Computed values

- TiO2-terminated (001) surface of tetragonal SrTiO3, bare before adsorbing 5.0 HF per nm², simulation cell with a 1.21 nm² cross-section parallel to the surface: r2SCAN+rVV10 (remark: a rebuilt layer, which a real surface needn't reach; from a provisional projection) mean ICOHP of the intact back bonds to Ti before the modification (lifted surface O bonded to 1 H of the added atoms) -3.51 eV, mean ICOHP of the intact back bonds to Ti after the modification (lifted surface O bonded to 1 H of the added atoms) -5.16 eV